{"compound": "IrRh5", "space_group": "C2/m", "system": "(100) surface, 13.3 Å film", "method": "PBE", "D(E) averaged from about 0.2 eV below to about 0.2 eV above EF [states/eV per atom]": 1.428}
{"compound": "AlAsGa2P2", "space_group": "P3m1", "system": "(11-20) surface, 5.9 Å film", "method": "PBE+D3", "remark": "doubtful: it includes the strain energy of another functional's geometry", "specific surface energy [J/m2]": 1.0}